According to HSE06, Rb2PdCl3I (space group Amm2, no. 38) has a B_0 of 10 GPa.
At the PBEsol level, Sc5SiSe4 (space group I4/m, no. 87) shows a B_0 of 87 GPa.